Formula; Symmetry; System; Functional; Remark; Result
Ca₂HfZrO₆; P2₁/c; nitrogen substituting for oxygen, Wyckoff position 4e at (0.14, 0.2, 0.44); DD-RSH-CAM; further charges may be stable; "(+2/+3) charge transition level above the VBM 2.24 eV; (+2/+3) charge transition level below the CBM 5.02 eV; (0/+2) charge transition level above the VBM 2.91 eV; (0/+2) charge transition level below the CBM 4.34 eV; acceptor ionization energy (−1/0) 3.28 eV; (−1/0) charge transition level below the CBM 3.97 eV"
SnGeAsP; P3m1; -; r2SCAN+rVV10; -; "energy cost of exfoliation per unit area (ΔE_exf) 28.1 meV/Å²; E_exfol/atom 97 meV atom⁻¹; exfoliation energy without layer relaxation 34.2 meV/Å²"